First-principles data

crystal, system, theory, remark, result
H interstitial in 2:3:1 (In:Ga:Zn) amorphous In-Ga-Zn oxide, average of all samples, HSE06 (relaxed in HSE06) + transition-state theory with r2SCAN prefactors, "a learned potential made the glass; the activation energy is too high, to judge by measurements", "common logarithm of the defect's effective diffusion coefficient in cm² s⁻¹, 100 °C, E_F = E_C, trapping at charge -1 included -19.8; common logarithm of the defect's effective diffusion coefficient in cm² s⁻¹, 200 °C, E_F = E_C, trapping at charge -1 included -16.0; common logarithm of the defect's effective diffusion coefficient in cm² s⁻¹, 300 °C, E_F = E_C, trapping at charge -1 included -13.5; common logarithm of the defect's effective diffusion coefficient in cm² s⁻¹, 400 °C, E_F = E_C, trapping at charge -1 included -11.7"
oxygen vacancy in amorphous indium–gallium–zinc oxide (In:Ga:Zn atomic ratio 4:1:1), "structure 2, 174 atoms per cell", r2SCAN + transition-state theory, a learned potential made the glass; not checked against measurements; the highest saddle's energy is only estimated; corrected for the glass's own relaxation, "common logarithm of the defect's effective diffusion coefficient in cm² s⁻¹, 100 °C, E_F = E_C, trapping at charge 0 included -21.9; common logarithm of the defect's effective diffusion coefficient in cm² s⁻¹, 200 °C, E_F = E_C, trapping at charge 0 included -17.6; common logarithm of the defect's effective diffusion coefficient in cm² s⁻¹, 300 °C, E_F = E_C, trapping at charge 0 included -14.8; common logarithm of the defect's effective diffusion coefficient in cm² s⁻¹, 400 °C, E_F = E_C, trapping at charge 0 included -12.9"
"V_O defect in amorphous In-Zn oxide, In/Zn = 1/1", "structure 1, 162 atoms per cell", r2SCAN + transition-state theory, a learned potential made the glass; not checked against measurements; corrected for the glass's own relaxation, "common logarithm of the defect's effective diffusion coefficient in cm² s⁻¹, 100 °C, E_F = E_C, trapping at charge 0 included -15.4; common logarithm of the defect's effective diffusion coefficient in cm² s⁻¹, 200 °C, E_F = E_C, trapping at charge 0 included -12.6; common logarithm of the defect's effective diffusion coefficient in cm² s⁻¹, 300 °C, E_F = E_C, trapping at charge 0 included -10.8; common logarithm of the defect's effective diffusion coefficient in cm² s⁻¹, 400 °C, E_F = E_C, trapping at charge 0 included -9.5"
amorphous gallium zinc oxide (Ga:Zn = 1:5 in atomic ratio) with interstitial hydrogen, "structure 3, 150 atoms per cell", r2SCAN + transition-state theory, "a learned potential made the glass; the activation energy is too high, to judge by measurements", "log D (base 10, D in cm²/s) for the +1 charge state at 100 °C -13.4; log D (base 10, D in cm²/s) for the +1 charge state at 200 °C -10.9; log D (base 10, D in cm²/s) for the +1 charge state at 300 °C -9.4; log D (base 10, D in cm²/s) for the +1 charge state at 400 °C -8.4"
"V_O defect in amorphous In-Ga oxide, In/Ga = 1/5", "structure 3, 180 atoms per cell", HSE06 + transition-state theory with r2SCAN prefactors, a learned potential made the glass; not checked against measurements; corrected for the glass's own relaxation, "log D (base 10, D in cm²/s) for the +2 charge state at 100 °C -25.8; log D (base 10, D in cm²/s) for the +2 charge state at 200 °C -20.7; log D (base 10, D in cm²/s) for the +2 charge state at 300 °C -17.4; log D (base 10, D in cm²/s) for the +2 charge state at 400 °C -15.0"
"V_O defect in amorphous In-Ga oxide, In/Ga = 3/1", "structure 4, 180 atoms per cell", HSE06 (relaxed in HSE06) + transition-state theory with r2SCAN prefactors, a learned potential made the glass; not checked against measurements; the highest saddle's energy is only estimated; corrected for the glass's own relaxation; a lower path may be missing, "log D (base 10, D in cm²/s) for the +2 charge state at 100 °C -17.4; log D (base 10, D in cm²/s) for the +2 charge state at 200 °C -14.1; log D (base 10, D in cm²/s) for the +2 charge state at 300 °C -11.9; log D (base 10, D in cm²/s) for the +2 charge state at 400 °C -10.4"
oxygen vacancy in amorphous indium–gallium–zinc oxide (In:Ga:Zn atomic ratio 1:3:2), average of all samples, HSE06 (relaxed in HSE06) + transition-state theory with r2SCAN prefactors, a learned potential made the glass; not checked against measurements, "log D (base 10, D in cm²/s) for the +2 charge state at 100 °C -22.8; log D (base 10, D in cm²/s) for the +2 charge state at 200 °C -18.2; log D (base 10, D in cm²/s) for the +2 charge state at 300 °C -15.3; log D (base 10, D in cm²/s) for the +2 charge state at 400 °C -13.2"
interstitial H in amorphous In-Ga-Zn oxide (In:Ga:Zn = 2:1:2), 161-atom sample no. 7, r2SCAN + transition-state theory, "a learned potential made the glass; the activation energy is too high, to judge by measurements", "log D (base 10, D in cm²/s) for the +1 charge state at 100 °C -17.7; log D (base 10, D in cm²/s) for the +1 charge state at 200 °C -14.2; log D (base 10, D in cm²/s) for the +1 charge state at 300 °C -12.0; log D (base 10, D in cm²/s) for the +1 charge state at 400 °C -10.4"
V_O defect in amorphous InGaZnO4 with a low density of 5.24 g/cm³, "structure 1, 168 atoms per cell", HSE06 + transition-state theory with r2SCAN prefactors, a learned potential made the glass; not checked against measurements; corrected for the glass's own relaxation, "log D (base 10, D in cm²/s) for the +2 charge state at 100 °C -19.9; log D (base 10, D in cm²/s) for the +2 charge state at 200 °C -16.1; log D (base 10, D in cm²/s) for the +2 charge state at 300 °C -13.7; log D (base 10, D in cm²/s) for the +2 charge state at 400 °C -12.0"
"V_O defect in amorphous In-Ga oxide, In/Ga = 1/1", average of all samples, HSE06 (relaxed in HSE06) + transition-state theory with r2SCAN prefactors, a learned potential made the glass; not checked against measurements, "log D (base 10, D in cm²/s) for the +2 charge state at 100 °C -20.2; log D (base 10, D in cm²/s) for the +2 charge state at 200 °C -16.2; log D (base 10, D in cm²/s) for the +2 charge state at 300 °C -13.7; log D (base 10, D in cm²/s) for the +2 charge state at 400 °C -11.9"
H interstitial in 3:1:1 (In:Ga:Zn) amorphous In-Ga-Zn oxide, "structure 2, 168 atoms per cell", HSE06 + transition-state theory with r2SCAN prefactors, "a learned potential made the glass; the activation energy is too high, to judge by measurements; the highest saddle's energy is only estimated", "log D (base 10, D in cm²/s) for the +1 charge state at 100 °C -18.6; log D (base 10, D in cm²/s) for the +1 charge state at 200 °C -14.8; log D (base 10, D in cm²/s) for the +1 charge state at 300 °C -12.4; log D (base 10, D in cm²/s) for the +1 charge state at 400 °C -10.8"
oxygen vacancy in amorphous indium–gallium–zinc oxide (In:Ga:Zn atomic ratio 1:3:6), "structure 3, 154 atoms per cell", HISS + transition-state theory with r2SCAN prefactors, a learned potential made the glass; not checked against measurements; the highest saddle's energy is only estimated, "log D (base 10, D in cm²/s) for the +2 charge state at 100 °C -23.1; log D (base 10, D in cm²/s) for the +2 charge state at 200 °C -18.5; log D (base 10, D in cm²/s) for the +2 charge state at 300 °C -15.6; log D (base 10, D in cm²/s) for the +2 charge state at 400 °C -13.5"
amorphous gallium zinc oxide (Ga:Zn = 1:1 in atomic ratio) with interstitial hydrogen, "structure 8, 162 atoms per cell", HSE06 + transition-state theory with r2SCAN prefactors, "a learned potential made the glass; the activation energy is too high, to judge by measurements", "log D (base 10, D in cm²/s) for the +1 charge state at 100 °C -16.1; log D (base 10, D in cm²/s) for the +1 charge state at 200 °C -13.0; log D (base 10, D in cm²/s) for the +1 charge state at 300 °C -11.0; log D (base 10, D in cm²/s) for the +1 charge state at 400 °C -9.7"
oxygen vacancy in amorphous indium–gallium–zinc oxide (In:Ga:Zn atomic ratio 2:1:1), average of all samples, HSE06 (relaxed in HSE06) + transition-state theory with r2SCAN prefactors, a learned potential made the glass; not checked against measurements, "log D (base 10, D in cm²/s) for the +2 charge state at 100 °C -18.8; log D (base 10, D in cm²/s) for the +2 charge state at 200 °C -15.2; log D (base 10, D in cm²/s) for the +2 charge state at 300 °C -12.8; log D (base 10, D in cm²/s) for the +2 charge state at 400 °C -11.2"
"V_O defect in amorphous Ga-Zn oxide, Ga/Zn = 5/1", "structure 7, 174 atoms per cell", r2SCAN + transition-state theory, a learned potential made the glass; not checked against measurements, "log D (base 10, D in cm²/s) for the +2 charge state at 100 °C -20.0; log D (base 10, D in cm²/s) for the +2 charge state at 200 °C -16.1; log D (base 10, D in cm²/s) for the +2 charge state at 300 °C -13.6; log D (base 10, D in cm²/s) for the +2 charge state at 400 °C -11.9"
oxygen vacancy in amorphous indium–gallium–zinc oxide (In:Ga:Zn atomic ratio 1:2:1), "structure 3, 171 atoms per cell", DD-PBE0 + transition-state theory with r2SCAN prefactors, a learned potential made the glass; not checked against measurements; the highest saddle's energy is only estimated; corrected for the glass's own relaxation, "common logarithm of the defect's effective diffusion coefficient in cm² s⁻¹, 100 °C, E_F = E_C, trapping at charge 0 included -33.8; common logarithm of the defect's effective diffusion coefficient in cm² s⁻¹, 200 °C, E_F = E_C, trapping at charge 0 included -26.9; common logarithm of the defect's effective diffusion coefficient in cm² s⁻¹, 300 °C, E_F = E_C, trapping at charge 0 included -22.5; common logarithm of the defect's effective diffusion coefficient in cm² s⁻¹, 400 °C, E_F = E_C, trapping at charge 0 included -19.4"
"V_O defect in amorphous In-Zn oxide, In/Zn = 1/2", "structure 6, 156 atoms per cell", HSE06 (relaxed in HSE06) + transition-state theory with r2SCAN prefactors, a learned potential made the glass; not checked against measurements; the highest saddle's energy is only estimated, "log D (base 10, D in cm²/s) for the +2 charge state at 100 °C -17.7; log D (base 10, D in cm²/s) for the +2 charge state at 200 °C -14.0; log D (base 10, D in cm²/s) for the +2 charge state at 300 °C -11.7; log D (base 10, D in cm²/s) for the +2 charge state at 400 °C -10.2"
interstitial H in amorphous In-Zn oxide (In:Zn = 2:1), 168-atom sample no. 5, r2SCAN + transition-state theory, "a learned potential made the glass; the activation energy is too high, to judge by measurements", "log D (base 10, D in cm²/s) for the +1 charge state at 100 °C -18.6; log D (base 10, D in cm²/s) for the +1 charge state at 200 °C -15.0; log D (base 10, D in cm²/s) for the +1 charge state at 300 °C -12.7; log D (base 10, D in cm²/s) for the +1 charge state at 400 °C -11.0"
oxygen vacancy in amorphous indium–gallium–zinc oxide (In:Ga:Zn atomic ratio 5:1:6), "structure 7, 162 atoms per cell", r2SCAN + transition-state theory, a learned potential made the glass; not checked against measurements; corrected for the glass's own relaxation, "log D (base 10, D in cm²/s) for the +2 charge state at 100 °C -17.2; log D (base 10, D in cm²/s) for the +2 charge state at 200 °C -13.8; log D (base 10, D in cm²/s) for the +2 charge state at 300 °C -11.7; log D (base 10, D in cm²/s) for the +2 charge state at 400 °C -10.3"
interstitial H in amorphous Ga-Zn oxide (Ga:Zn = 2:1), 168-atom sample no. 3, HSE06 (relaxed in HSE06) + transition-state theory with r2SCAN prefactors, "a learned potential made the glass; the activation energy is too high, to judge by measurements", "log D (base 10, D in cm²/s) for the +1 charge state at 100 °C -19.0; log D (base 10, D in cm²/s) for the +1 charge state at 200 °C -15.3; log D (base 10, D in cm²/s) for the +1 charge state at 300 °C -13.0; log D (base 10, D in cm²/s) for the +1 charge state at 400 °C -11.3"
interstitial H in amorphous In-Zn oxide (In:Zn = 1:5), 150-atom sample no. 6, HSE06 (relaxed in HSE06) + transition-state theory with r2SCAN prefactors, "a learned potential made the glass; the activation energy is too high, to judge by measurements; the highest saddle's energy is only estimated", "log D (base 10, D in cm²/s) for the +1 charge state at 100 °C -14.5; log D (base 10, D in cm²/s) for the +1 charge state at 200 °C -11.8; log D (base 10, D in cm²/s) for the +1 charge state at 300 °C -10.1; log D (base 10, D in cm²/s) for the +1 charge state at 400 °C -8.9"
H interstitial in 4:2:3 (In:Ga:Zn) amorphous In-Ga-Zn oxide, "structure 6, 168 atoms per cell", HSE06 + transition-state theory with r2SCAN prefactors, "a learned potential made the glass; the activation energy is too high, to judge by measurements", "log D (base 10, D in cm²/s) for the +1 charge state at 100 °C -17.1; log D (base 10, D in cm²/s) for the +1 charge state at 200 °C -13.7; log D (base 10, D in cm²/s) for the +1 charge state at 300 °C -11.5; log D (base 10, D in cm²/s) for the +1 charge state at 400 °C -10.0"
H interstitial in 3:2:1 (In:Ga:Zn) amorphous In-Ga-Zn oxide, "structure 2, 174 atoms per cell", DD-PBE0 + transition-state theory with r2SCAN prefactors, "a learned potential made the glass; the activation energy is too high, to judge by measurements", "log D (base 10, D in cm²/s) for the +1 charge state at 100 °C -15.5; log D (base 10, D in cm²/s) for the +1 charge state at 200 °C -12.6; log D (base 10, D in cm²/s) for the +1 charge state at 300 °C -10.7; log D (base 10, D in cm²/s) for the +1 charge state at 400 °C -9.4"
"V_O defect in amorphous In-Ga oxide, In/Ga = 1/2", "structure 8, 180 atoms per cell", HISS + transition-state theory with r2SCAN prefactors, a learned potential made the glass; not checked against measurements; corrected for the glass's own relaxation; a lower path may be missing, "log D (base 10, D in cm²/s) for the +2 charge state at 100 °C -29.6; log D (base 10, D in cm²/s) for the +2 charge state at 200 °C -23.5; log D (base 10, D in cm²/s) for the +2 charge state at 300 °C -19.6; log D (base 10, D in cm²/s) for the +2 charge state at 400 °C -16.8"
oxygen vacancy in amorphous indium–gallium–zinc oxide (In:Ga:Zn atomic ratio 3:1:2), "structure 2, 168 atoms per cell", HISS + transition-state theory with r2SCAN prefactors, a learned potential made the glass; not checked against measurements, "log D (base 10, D in cm²/s) for the +2 charge state at 100 °C -18.9; log D (base 10, D in cm²/s) for the +2 charge state at 200 °C -15.2; log D (base 10, D in cm²/s) for the +2 charge state at 300 °C -12.8; log D (base 10, D in cm²/s) for the +2 charge state at 400 °C -11.2"
oxygen vacancy in amorphous indium–gallium–zinc oxide (In:Ga:Zn atomic ratio 1:1:4), average of all samples, HISS + transition-state theory with r2SCAN prefactors, a learned potential made the glass; not checked against measurements, "log D (base 10, D in cm²/s) for the +2 charge state at 100 °C -25.0; log D (base 10, D in cm²/s) for the +2 charge state at 200 °C -19.9; log D (base 10, D in cm²/s) for the +2 charge state at 300 °C -16.6; log D (base 10, D in cm²/s) for the +2 charge state at 400 °C -14.3"
amorphous gallium zinc oxide (Ga:Zn = 1:2 in atomic ratio) with interstitial hydrogen, average of all samples, r2SCAN + transition-state theory, "a learned potential made the glass; the activation energy is too high, to judge by measurements", "common logarithm of the defect's effective diffusion coefficient in cm² s⁻¹, 100 °C, E_F = E_C, trapping at charge -1 included -18.7; common logarithm of the defect's effective diffusion coefficient in cm² s⁻¹, 200 °C, E_F = E_C, trapping at charge -1 included -15.0; common logarithm of the defect's effective diffusion coefficient in cm² s⁻¹, 300 °C, E_F = E_C, trapping at charge -1 included -12.7; common logarithm of the defect's effective diffusion coefficient in cm² s⁻¹, 400 °C, E_F = E_C, trapping at charge -1 included -11.0"
oxygen vacancy in amorphous indium–gallium–zinc oxide (In:Ga:Zn atomic ratio 1:4:1), "structure 3, 174 atoms per cell", DD-PBE0 + transition-state theory with r2SCAN prefactors, a learned potential made the glass; not checked against measurements, "log D (base 10, D in cm²/s) for the +2 charge state at 100 °C -21.5; log D (base 10, D in cm²/s) for the +2 charge state at 200 °C -17.3; log D (base 10, D in cm²/s) for the +2 charge state at 300 °C -14.4; log D (base 10, D in cm²/s) for the +2 charge state at 400 °C -12.4"